Calculated properties

1. HfSiC2 [Pmn21, #31]: hybrid DFT (HSE06) density of states within about 0.2 eV of the Fermi level 0.103 states/eV per atom
2. RuRh3 intermetallic [Cmmm, #65]: DFT-PBEsol density of states within about 0.2 eV of the Fermi level 1.180 states/eV per atom, mean Fermi velocity 5.023 10⁵ m/s, shear modulus (Hill average) 190.0 GPa, Young's modulus (Hill average) 473.1 GPa, Drude plasma energy (mean over directions) 8.900 eV, resistivity times mean free path, ρλ (mean over directions) 3.849 10⁻¹⁶ Ω m²
3. RuAgZnSn [F-43m], on the lattice of RuRhZnSn: DFT-PBEsol density of states within about 0.2 eV of the Fermi level 0.515 states/eV per atom, mean Fermi velocity 6.182 10⁵ m/s
4. nickel rhodium fluoride (NiRhF6) [R-3, #148], +1.2% biaxial strain in the (0001) plane: DFT-PBEsol density of states within about 0.2 eV of the Fermi level 0.754 states/eV per atom, spin polarisation near the Fermi level -63.46 %, largest spin moment on one atom 1.744 μB, energy relative to the unstrained cell 0.476 meV/atom, mean in-plane stress, positive in tension 0.593 GPa
5. Mg2Ni3In [R-3m]: mBEEF density of states within about 0.2 eV of the Fermi level 0.590 states/eV per atom
6. CuAl intermetallic [Cmme, #67]: DFT (r2SCAN) (remark: doubtful) density of states within about 0.2 eV of the Fermi level 0.234 states/eV per atom
7. MnCoRhSn intermetallic [Pmmm, #47]: optB88-vdW density of states within about 0.2 eV of the Fermi level 0.430 states/eV per atom, mean Fermi velocity 2.916 10⁵ m/s, spin polarisation near the Fermi level 22.77 %, largest spin moment on one atom 3.454 μB
8. Mg3ZnAg2 [P4/mmm]: vdW-DF density of states within about 0.2 eV of the Fermi level 0.318 states/eV per atom
9. ZrPd2Au intermetallic [I4/mmm, #139], at 5 GPa: hybrid DFT (HSE06) density of states within about 0.2 eV of the Fermi level 0.271 states/eV per atom, mean Fermi velocity 7.094 10⁵ m/s
10. HfTiSe2Te2 [P-3m1], +1.5% uniaxial strain along [11-20], other dimensions held: rVV10 density of states within about 0.2 eV of the Fermi level 0.523 states/eV per atom, energy relative to the unstrained cell 1.578 meV/atom, uniaxial stress, positive in tension 1.290 GPa
11. WMoGeSi3 [Cm]: DFT (LDA) density of states within about 0.2 eV of the Fermi level 0.102 states/eV per atom
12. barium strontium fluoride (BaSrF2) [R-3m, #166], +3% biaxial strain in the (0001) plane: BLYP density of states within about 0.2 eV of the Fermi level 0.228 states/eV per atom, mean Fermi velocity 2.988 10⁵ m/s, energy relative to the unstrained cell 10.05 meV/atom, mean in-plane stress, positive in tension 1.822 GPa
13. Cu2ZnGeSe3Te [Cm, #8]: optB86b-vdW density of states within about 0.2 eV of the Fermi level 0.064 states/eV per atom
14. In2Al3N3P2 [R3m, #160]: DFT (r2SCAN) density of states within about 0.2 eV of the Fermi level 0.063 states/eV per atom
15. Rh2CuAl intermetallic [P4/mmm, #123]: DFT-PBEsol density of states within about 0.2 eV of the Fermi level 0.989 states/eV per atom, mean Fermi velocity 2.855 10⁵ m/s
16. InSn intermetallic [P-1, #2]: HISS+SOC density of states within about 0.2 eV of the Fermi level 0.412 states/eV per atom, mean Fermi velocity 14.25 10⁵ m/s
17. RhPdCuAl [F-43m], at 6 GPa: SOGGA density of states within about 0.2 eV of the Fermi level 0.285 states/eV per atom, mean Fermi velocity 6.097 10⁵ m/s
18. In3BN2P2 [P-4m2, #115]: DFT (LDA) density of states within about 0.2 eV of the Fermi level 0.118 states/eV per atom
19. aluminum tin antimonide (Al4SnSb) [P4/mmm, #123]: HISS+SOC density of states within about 0.2 eV of the Fermi level 0.368 states/eV per atom
20. La2Ru2GeSi [P4mm, #99]: DFT (LDA) density of states within about 0.2 eV of the Fermi level 0.749 states/eV per atom
21. LaCuO3 [R-3c], -1.5% biaxial strain in the (10-10) plane, other dimensions held: DFT-PBEsol density of states within about 0.2 eV of the Fermi level 0.261 states/eV per atom, energy relative to the unstrained cell 6.398 meV/atom, mean in-plane stress, positive in tension -6.388 GPa
22. fluorite-type LuH2 [Fm-3m, #225], +1.5% shear strain between [001] and [110]: hybrid DFT (HSE06) density of states within about 0.2 eV of the Fermi level 0.160 states/eV per atom, mean Fermi velocity 8.739 10⁵ m/s, energy relative to the unstrained cell 0.610 meV/atom, shear stress 1.241 GPa
23. Ti4Zn intermetallic [I4/mmm, #139], -1.2% biaxial strain in the (100) plane: vdW-DF3-opt2 density of states within about 0.2 eV of the Fermi level 1.317 states/eV per atom
24. BiGeTe2 [R-3m, #166]: HISS density of states within about 0.2 eV of the Fermi level 0.447 states/eV per atom, mean Fermi velocity 10.02 10⁵ m/s
25. Au7Cu intermetallic [Fm-3m, #225]: r²SCAN+rVV10 density of states within about 0.2 eV of the Fermi level 0.290 states/eV per atom
26. NiAuIn intermetallic [Imma, #74], +3% uniaxial strain along [010]: WC density of states within about 0.2 eV of the Fermi level 0.430 states/eV per atom
27. tin carbide (Sn7C) [Pmm2, #25], +0.75% uniaxial strain along [001]: DFT (r2SCAN) density of states within about 0.2 eV of the Fermi level 0.153 states/eV per atom, energy relative to the unstrained cell 0.288 meV/atom, uniaxial stress, positive in tension 0.392 GPa
28. SrSb3 [C2/m]: N12 density of states within about 0.2 eV of the Fermi level 0.160 states/eV per atom
29. LaRu2SiAs [I4mm]: rev-vdW-DF2 density of states within about 0.2 eV of the Fermi level 0.437 states/eV per atom
30. yttrium gallium silicide (Y2GaSi2) [P4/mbm, #127]: DFT-PBEsol (remark: doubtful: the k-mesh, or the interpolation on it, may be too coarse) density of states within about 0.2 eV of the Fermi level 0.364 states/eV per atom
31. MnPdCuGe2 [I-4m2]: r²SCAN+SOC density of states within about 0.2 eV of the Fermi level 0.332 states/eV per atom, largest spin moment on one atom 4.149 μB, largest orbital moment on one atom, in size 0.011 μB
32. InGa3NSb3 [Cm, #8]: DFT-PBEsol density of states within about 0.2 eV of the Fermi level 0.354 states/eV per atom